We ran r²SCAN on Sr₂Ag₄Sn₃Bi (space group P4̄m2) and found that its mean Bader charge (Sr) is 1.44 e, its mean Bader charge (Ag) is -0.51 e, its mean Bader charge (Sn) is -0.21 e and its mean Bader charge (Bi) is -0.21 e.
We ran r²SCAN on BaZn₃In₂O₇ (space group P6₃mc) and found that its mean Bader charge (Ba) is 1.62 e, its mean Bader charge (Zn) is 1.25 e, its mean Bader charge (In) is 1.90 e and its mean Bader charge (O) is -1.31 e.
We ran r²SCAN on V12RhGa3 (space group Pmmm) and found that its mean Bader charge (V) is 0.46 e, its mean Bader charge (Rh) is -2.00 e and its mean Bader charge (Ga) is -1.16 e.
We ran r²SCAN on Cu₁₅Ga₄Si (space group P4/mmm) and found that its mean Bader charge (Cu) is -0.07 e, its mean Bader charge (Ga) is 0.25 e and its mean Bader charge (Si) is 0.02 e.
When In4GaSn4 (space group P2/m) is calculated with r²SCAN, the mean Bader charge (In) is 0.08 e, the mean Bader charge (Ga) is -0.04 e and the mean Bader charge (Sn) is -0.07 e.
When Li₁₃Si₄ (space group Pbam) is calculated with r²SCAN, the mean Bader charge (Li) is 0.84 e and the mean Bader charge (Si) is -2.74 e.
When TaPd6Au (space group P4/mmm) is calculated with r²SCAN, the mean Bader charge (Ta) is 1.69 e, the mean Bader charge (Pd) is -0.24 e and the mean Bader charge (Au) is -0.24 e.
We ran r²SCAN on YScAgZn (space group F4̄3m) and found that its mean Bader charge (Y) is 1.58 e, its mean Bader charge (Sc) is 1.47 e, its mean Bader charge (Ag) is -1.67 e and its mean Bader charge (Zn) is -1.39 e.
When BaZn₂Ge₂ (space group I4/mmm) is calculated with r²SCAN, the mean Bader charge (Ba) is 1.24 e, the mean Bader charge (Zn) is 0.13 e and the mean Bader charge (Ge) is -0.75 e.
We ran r²SCAN on Mg2Ag5 (space group C2/c) and found that its mean Bader charge (Mg) is 1.55 e and its mean Bader charge (Ag) is -0.62 e.
When EuInF6 (space group Fm-3m) is calculated with r²SCAN, the mean Bader charge (Eu) is 2.36 e, the mean Bader charge (In) is 2.25 e and the mean Bader charge (F) is -0.77 e.
When ScMn₂B₄ (space group Immm) is calculated with r²SCAN, the mean Bader charge (Sc) is 1.56 e, the mean Bader charge (Mn) is 0.72 e and the mean Bader charge (B) is -0.75 e.
When GaTeSe₂ (space group Pm) is calculated with r2SCAN+rVV10, the mean Bader charge (Ga) is 0.97 e, the mean Bader charge (Te) is 0.26 e and the mean Bader charge (Se) is -0.61 e.
We ran r²SCAN on KNaSmNbO₅ (space group P4/nmm) and found that its mean Bader charge (K) is 0.85 e, its mean Bader charge (Na) is 0.87 e, its mean Bader charge (Sm) is 2.24 e, its mean Bader charge (Nb) is 2.71 e and its mean Bader charge (O) is -1.33 e.
When TaNiB (space group Cmcm) is calculated with r²SCAN, the mean Bader charge (Ta) is 1.47 e, the mean Bader charge (Ni) is -0.46 e and the mean Bader charge (B) is -1.01 e.
When Y4SnSb2 (space group I-42d) is calculated with r2SCAN+rVV10, the mean Bader charge (Y) is 1.51 e, the mean Bader charge (Sn) is -2.12 e and the mean Bader charge (Sb) is -1.96 e.
We ran r²SCAN on RhIrZnSi (space group F4̄3m) and found that its mean Bader charge (Rh) is -0.52 e, its mean Bader charge (Ir) is -1.09 e, its mean Bader charge (Zn) is 0.64 e and its mean Bader charge (Si) is 0.97 e.
We ran r2SCAN+rVV10 on Cs₃TlO₂ (space group Pmmn) and found that its mean Bader charge (Cs) is 0.76 e, its mean Bader charge (Tl) is 0.34 e and its mean Bader charge (O) is -1.31 e.
We ran r²SCAN on CaAu₄Zn₂Sn (space group R3̄m) and found that its mean Bader charge (Ca) is 1.47 e, its mean Bader charge (Au) is -0.78 e, its mean Bader charge (Zn) is 0.48 e and its mean Bader charge (Sn) is 0.69 e.
We ran r²SCAN on YRu2GeSi (space group I4mm) and found that its mean Bader charge (Y) is 1.80 e, its mean Bader charge (Ru) is -0.95 e, its mean Bader charge (Ge) is -0.31 e and its mean Bader charge (Si) is 0.40 e.
When Sm3GaO6 (space group Cmc21) is calculated with r²SCAN, the mean Bader charge (Sm) is 2.19 e, the mean Bader charge (Ga) is 1.84 e and the mean Bader charge (O) is -1.40 e.
We ran r²SCAN on Ni₂Cu₁₃ (space group P1̄) and found that its mean Bader charge (Ni) is -0.08 e and its mean Bader charge (Cu) is 0.01 e.
When Mg₃RhPt₂In₃ (space group P6̄2m) is calculated with r²SCAN, the mean Bader charge (Mg) is 1.60 e, the mean Bader charge (Rh) is -1.45 e, the mean Bader charge (Pt) is -1.93 e and the mean Bader charge (In) is 0.17 e.
We ran r²SCAN on Sc₁₂Co₆Te (space group Im3̄) and found that its mean Bader charge (Co) is -1.97 e and its mean Bader charge (Te) is -1.77 e.